First-principles data

Calculations on Sr3N2 (R-3c) with DFT (PBEsol) yield an atomic volume of 22.0 Å³ per atom.
With DFT (PBEsol), we obtain for BiIn2Pt4SbTi4 (I-4) (+4.5% uniaxial deformation along [110]) an atomic volume of 20.1 Å³ per atom.